Computed values

We ran r2SCAN meta-GGA on MgPt2AlGa [Fmm2] and found that its formation energy is -0.8 eV/atom.